First-principles data

Task: estimate the LDA result for a two-dimensional crystal of orthorhombic Au1 In1 Te2 (Pccm, no. 49) (4 ML).
Answer: E_vac − E_CBM 4.2 eV

Task: estimate the PBEsol result for the (001) surface of monoclinic Ni5 Pt2 (C2/m, no. 12) (film 11.3 angstroms in thickness).
Answer: total magnetic moment per atom 0.6 μB per atom

Task: estimate the PET-MAD-S 1.6 (machine-learned potential) result for Rb2Ga2Se3S (P1).
Answer: Voigt–Reuss–Hill shear modulus 8.32 GPa, isotropic Young's modulus in the Voigt–Reuss–Hill (VRH) scheme 21.22 GPa, maximum zone-centre phonon frequency ω_max of the modelled cell 354.5 cm^-1, Poisson's ratio (Voigt–Reuss–Hill average) 0.275, polycrystalline P-wave velocity 2.643 km/s and isotropic aggregate V_S 1.472 km/s

Task: estimate the WC result for the (100) surface of tetragonal Hf2 In5 (P4/mbm, no. 127) (film 10.2 angstroms in thickness) (remark: doubtful: it includes the strain energy of another functional's geometry).
Answer: surface energy per unit area 1.3 J/m^2

Q: What does HSE06 give for cubic Nb1 O6 Sr2 Ta1 (Fm3̄m, no. 225)?
A: The DOS within ~0.4 eV of E_F is 0.221 states/eV per atom.

Q: What does r2SCAN give for the (010) surface of monoclinic As2 In5 P2 Sb1 (Cm, no. 8) (film 8.6 angstroms in thickness)?
A: The E_vac − E_CBM is 3.9 eV.

Q: What does BLYP give for Hf6Ta2Si2GeC (C2) (remark: doubtful: it includes the strain energy of another functional's geometry)?
A: The energy of mixing ΔE_mix (reference states: Hf₃TaSiGe and Hf₃TaSiC, both in space group Aem2) is 50.01 meV atom⁻¹.

Q: What does r²SCAN+rVV10 give for substitutional Bi on the vanadium site (Bi_{V}) in trigonal C1 V2 (P3̄m1, no. 164) (1 in every 18 substituted)?
A: The substitution energy is 5.3 eV.

Task: estimate the PBEsol+D3 result for the (112̄0) surface of wurtzite cadmium(II) oxide (film 9.1 angstroms in thickness).
Answer: E_vac − E_CBM 5.3 eV

Task: estimate the HSE06 result for a neutral vacant Rh site (Va_{Rh}) in tetragonal Ni1 Rh2 Ta1 (P4/mmm, no. 123) (periodic cell with 32 atoms).
Answer: DOS within ~0.4 eV of E_F 0.467 states/eV per atom

Task: estimate the r2SCAN result for a neutral vacant S site (Va_{S}) (site 2 of 3) in monoclinic Pb2 S1 Se1 (Cm, no. 8) (36-atom cell, chemical potentials of the pure elements).
Answer: E_form 2.5 eV

Q: What does rVV10 give for the (100) surface of PdPtGe (I-4m2) (4.0 Å film)?
A: The E_vac − E_F is 5.1 eV.

Q: What does HSE06 give for the (001) surface of orthorhombic Ca3 Cu1 Rh1 (Pmmn, no. 59) (film 19.4 angstroms in thickness)?
A: The E_vac − E_F is 3.2 eV.

Task: estimate the PBEsol result for the (110) surface of D03 Mg₃Tb (film 5.1 angstroms in thickness).
Answer: E_vac − E_F 3.4 eV

Q: What does HSE06 give for neutral H at an interstitial site (Hᵢ) in hexagonal Ru5 Si3 (P6₃/mcm, no. 193) (Ru-rich case, periodic cell with 32 atoms) (remark: doubtful: it includes the strain energy of another functional's geometry)?
A: The E_form is -0.1 eV.

Task: estimate the LDA result for the (110) surface of tetragonal Cr4 Mo3 (I4/mmm, no. 139) (film 6.3 angstroms in thickness).
Answer: E_vac − E_F 4.7 eV